DFT results

| Formula | Space group | System | Functional | Remark | Result |
|---|---|---|---|---|---|
| amorphous SiO2 with 4.1 OH per nm² | - | reaction O-H* + SiMe3(NHSiMe3) → O-SiMe2(NHSiMe3)* + CH4 (first ligand exchange), 1.45 nm² cell | r2SCAN+rVV10 | not checked against measurements; one patch of a glass that a learned potential made | initial-state adsorption energy ΔE$_{ads}$ (negative if energetically favourable) -1.20 eV; energy of the separated products relative to the separated reactants -1.85 eV; E(separated products) − E(separated reactants) at the best site found -2.23 eV; E(adsorbed products before desorption) − E(separated reactants) -2.11 eV; energy of desorption of the volatile reaction product 0.26 eV |
| bare, unpassivated (10-10) GaN | - | surface Ga atom (bonded to 3 N, and to Br of the adsorbate; 0.1 Å above the adsorbate-free surface's top heavy atom) beside reacted HBr (split into Br (on Ga) and H (on N)), surface coverage 1.01 nm⁻² | HSE06 ΔSCF on r2SCAN+rVV10 geometries | its lab check passed, but had no case like this; its calibration, in a metal, may not carry over; other products may be lower | Ga 2p3/2 XPS binding energy referred to the vacuum level of the surface before adsorption and calibrated to a single measured peak 1122.14 eV |
| elementary step C$_{2}$H$_{5}$* + * → CH$_{3}$CH* + H* on Ru(10-15) | - | - | r2SCAN+rVV10//rev-vdW-DF2 | not checked against measurements | reaction energy with each species adsorbed separately -0.24 eV |
| Si2N2O | Cmc21 | F on O's site next to O on N's site, charge 0, atom: F with 1 Si at 1.64 Å, part of the defect | r2SCAN ΔSCF | such values missed their lab check, which had only other elements | F 1s core-level binding energy shift relative to substitutional F on the O site in charge state +1 -3.73 eV; initial-state F 1s binding-energy shift with respect to the F_O defect with charge +1 -3.63 eV; final-state contribution to the F 1s core-level shift relative to F on the O site in charge state +1 -0.10 eV |
| gas-phase dissociative ionization e⁻ + MoO(NMe2)2 → MoO(NMe2)⁺ + NMe2 + 2 e⁻ | - | - | ωB97M-V//ωB97X-D3(BJ) | not checked against measurements | thermochemical threshold E$_{th}$(0 K) 10.40 eV |
| aq. ClO⁻ oxidation of Si(SiH$_{3}$)F$_{2}$-SiH$_{3}$ (Si-Si bond, Si cluster model) | - | microsolvated by 3 additional H2O, c(etchant) = 1 mol/L, oxidation in multiple steps | PBE0-D3(BJ)/SMD//B3LYP-D4 | this method missed its lab check; rough, as its top isn't a saddle | Gibbs energy of activation at 25 °C taken as the largest increase from the reactants or any preceding minimum on or off the reaction path 41.0 kJ mol⁻¹; log₁₀(k$_{TST}$/s⁻¹) per bond (25 °C, [etchant] = 1 M) 5.6 |
| the gas-phase oxidative addition RhCl(CO) + H2 → RhH2Cl(CO) | - | - | ωB97M-V//ωB97X-D3(BJ) | spin-contaminated | Eckart tunnelling correction κ at 100 °C for the highest transition state in the singlet channel 1; Eckart tunnelling correction κ at 200 °C for the highest transition state in the singlet channel 1; Eckart tunnelling correction κ at 300 °C for the highest transition state in the singlet channel 1; Eckart tunnelling correction κ at 400 °C for the highest transition state in the singlet channel 1 |
| slab model of the tetragonal HfO$_{2}$ (101) surface (P42/nmc, free-standing, 5 cation layers) | - | indexed with a = 3.6 Å, b = 3.6 Å, c = 5.2 Å, coverage of 2 H$_{2}$O per 45 Å² on each surface | PBEsol on r2SCAN+rVV10 geometries | not checked against measurements; it may have no barrier to the lower form; sensitive to the arrangement of H; only metastable | absolute value of the vacuum-level discontinuity across the film 0.01 eV |
| gaseous RhMe3 | - | name: trimethylrhodium | ωB97M-V without VV10//ωB97X-D3(BJ) | not checked against measurements | mean static electronic polarisability 12.3 Å3 |
| Al$_{2}$O$_{3}$/In$_{0.5}$Ga$_{0.5}$As(110) interface | - | Ga atom (bonded to 3 As at 2.43 to 2.46 Å; 0.0 Å from the defect's centre; 1.3 Å into the In0.5Ga0.5As from the interface) at a Ga dangling bond (backed by three As) (charge +1; 1.3 Å into the In0.5Ga0.5As from the interface) in a stack | HSE06 | one small model of the interface; the alloy is an ordered stand-in | ground-state intrinsic atomic orbital charge q$_{IAO}$ of Ga 0.24 e |
| gas-phase reaction Sr(MeCp)2 → Sr(MeCp) + MeCp | - | - | a collision-limit estimate on r2SCAN-D4//PBE0-D3(BJ) | not checked against measurements | upper-bound log10 k(p→∞) at 200 °C, with k in s⁻¹ -18.1; upper-bound log10 k(p→∞) at 300 °C, with k in s⁻¹ -11.4; upper-bound log10 k(p→∞) at 400 °C, with k in s⁻¹ -6.8 |
| gas-phase dissociative ionization e⁻ + dmp → (CH3)2NCH2CH2⁺ (rearranged) + CH2 + 2 e⁻ | - | parent molecule: 3-dimethylaminopropyl radical | ωB97M-V//ωB97X-D3(BJ) | not checked against measurements | thermochemical threshold E$_{th}$(0 K) 8.87 eV |
| a-Si$_{3}$N$_{4}$ with 4.3 NH$_{2}$/nm² and 4.3 NH/nm² | - | reaction N-H* + Ru(EtCp)2 → N-Ru(EtCp)* + EtCpH (Ru(EtCp)2 = bis(ethylcyclopentadienyl)ruthenium) at a full inhibitor layer of pivalic acid (bound by tBuCOOH + NH2* → C5H9O2* + NH3; 3.4 per nm²), less one molecule per cell,, 1.16 nm² slab cell, gas phase at 10 Pa | transition-state theory on rev-vdW-DF2//r2SCAN+rVV10 | not checked against measurements; a higher saddle may lie on the way; its edge-sharing tetrahedra may be unusually reactive; one patch of a glass that a learned potential made; the slab has a lower form; with estimated vibrations | log10(r$_{net}$ / s⁻¹) per site at 150 °C, competing reactions neglected -42.0; log10(r$_{net}$ / s⁻¹) per site at 250 °C, competing reactions neglected -34.2; log10(r$_{net}$ / s⁻¹) per site at 350 °C, competing reactions neglected -28.9 |
| amorphous InGaZnO4 | - | In atom (with a share of the trapped electrons; neighbours O at 2.10, 2.18 and 2.20 Å; nearest metal Zn at 2.66 Å; 2.08 Å from the defect) at an O vacancy (charge 0; the missing O was bonded to 2 Ga and 1 Zn; nearest metals In at 2.1 Å, Zn at 2.1 Å, Ga at 2.2 Å, Ga at 2.9 Å and In at 3.2 Å) | HSE06 ΔSCF on r2SCAN geometries | not checked against measurements; a learned potential made the glass | XPS chemical shift ΔE$_{b}$ of the In 3d level relative to its mean in the defect-free film -0.77 eV |
| monoclinic ZrO$_{2}$ | P2$_{1}$/c, No. 14 | interstitial hydrogen next to nitrogen incorporated on the oxygen sublattice, charge -1, spin 1/2, on the O site with 3 Zr at a mean 2.09 Å, about C1 symmetry, nucleus: Zr with 7 O at 2.03 to 2.30 Å, 3.97 Å from the atom with the most spin | r2SCAN on HSE06 geometries | hardly checked against measurements for such a metal; this charge is never the stable one; much of the isotropic part may be the PAW potential's error; the isotropic part is numerically unsure by about 3 MHz; the orbital term is left out, and may be large; the isotropic part lacks core polarization; in a test radical the isotropic part was over 25% off the all-electron value | ⁹¹Zr Fermi contact term A$_{iso}$ 5.61 MHz |
| N$_{2}$H$_{4}$ adsorbed at the fluorinated (10-10) face of wurtzite ZnO, 11.9 F per square nanometre | - | molecular adsorption, coverage 0.75 nm⁻² | rev-vdW-DF2//r2SCAN+rVV10 | not checked against measurements; the surface is metastable, as it has a lower form; a bond of the surface opens | E$_{ads}$ (negative for stable adsorption) -1.69 eV |
| an O vacancy near the interface of monoclinic HfO2(001) on amorphous SiO2 | - | 5.9 Å into the monoclinic HfO2 from interface 1, total charge 0, reaction: among the atoms of the O vacancy + H2, a step that breaks Hf-H, Hf-H and Hf-H and forms Hf-H and Hf-H | RPBE | one path at one site in one model; not checked against measurements | ΔE$_{IS}$ vs. neutral site + H$_{2}$(g) -0.46 eV; final-state energy on the reaction path, measured from the unreacted neutral site and isolated H$_{2}$ -0.41 eV |
| B1 TiC | - | gold incorporated on the titanium sublattice | RPBE | not checked against measurements | defect relaxation volume 3.7 Å3; slope of the defect formation energy versus biaxial strain in the (001) plane (tensile positive) -83 meV/%; formation energy change per unit tensile strain under [100] uniaxial stress -33 meV/% |
| Si$_{2}$Cl$_{6}$* ⟶ SiCl$_{2}$SiCl$_{3}$* + Cl* at the Si-terminated (011) facet of PtSi (lattice constants b < a < c) | - | - | RPBE//rev-vdW-DF2 | - | transition-state energy referenced to the vapor-phase reactant 1.19 eV |
| a-InZnO (In:Zn = 1:3) | - | Zn atom (bonded to 4 O at 1.96 to 2.02 Å), no defects, quench #4 | r2SCAN with semicore states | such values missed their lab check; a learned potential made the glass | C_Q(⁶⁷Zn) 12.0 MHz |
| 2H-MoS$_{2}$ | - | aluminum incorporated on the molybdenum sublattice, optimal growth conditions for doping, Al at -3.15 eV and Mo at -2.97 eV on a chemical-potential scale where the pure elements are 0 | r2SCAN+rVV10 with HSE06 band edges | not checked against measurements | E$_{form}$ at the VBM (q = 0) 3.31 eV; E$_{form}$ at the VBM (q = -1) 3.73 eV; formation energy with the Fermi level at midgap 2.99 eV |
| gaseous ReS2 | - | name: rhenium disulfide | B2GP-PLYP-D3(BJ)//ωB97X-D3(BJ) | not checked against measurements; a ground state's spin is unsure; spin-contaminated | ionization energy (adiabatic) 8.21 eV |
| amorphous In-Ga-Zn-O (In:Ga:Zn = 5:1:3) | - | O atom (bonded to 3 In and 1 Zn at 2.07 to 2.22 Å), no defects, quench #4 | r2SCAN with semicore states | such values missed their lab check; a learned potential made the glass | nuclear quadrupole coupling constant C_Q of ¹⁷O -2.34 MHz |
| H-free amorphous silicon oxycarbide with 9 at.% C (Si$_{42}$C$_{10}$O$_{64}$ model) | - | reaction Si-C + HF → Si-F + H-C of one molecule with one Si-C bond, at a 1.89 Å scissile bond chosen as representative, where the attacked silicon has 2 O and 2 C ligands and the leaving carbon binds 4 Si, its other bonds at 84°, 103° and 112° to this one | r2SCAN+rVV10 | this method missed its lab check on reaction energies; the glass is a bond-switching model | Δ$_{r}$G at 25 °C and gas partial pressures of 1 bar each 0.06 eV; Δ$_{r}$G at 400 °C and gas partial pressures of 1 bar each 0.68 eV; Δ$_{r}$G at 900 °C and gas partial pressures of 1 bar each 1.48 eV |